Simulation summary

LAK on r2SCAN geometries predicts that an O atom (bonded to 1 In, 1 Ga and 2 Zn; 2.72 Å from the defect) at interstitial H (charge -1; as H on metal; nearest metals Zn at 1.8 Å, In at 2.0 Å, Ga at 2.8 Å, Ga at 3.1 Å and In at 3.2 Å) in amorphous InGaZnO4 (remark: such values missed their lab check; a learned potential made the glass; usually not the lowest form at this charge; the sign means little, as η is near 1) has a ¹⁷O NMR quadrupolar coupling parameter C_Q of -2.23 MHz. PBEsol + Landauer transport gives Mo at the Σ5 (310)[001] symmetric tilt grain boundary in fcc Cu (dopant on Cu site, 2.47 dopant atoms/nm²) (remark: the same calculation in r2SCAN missed its lab check on pure metals' clean boundaries; what a magnetic solute adds depends strongly on the functional; the functionals differ on the solute's moment; may not be converged; its magnetic state is unsure) a spin-up RA product of 1.29 fΩ m² and an AR_↓ of 1.29 fΩ m².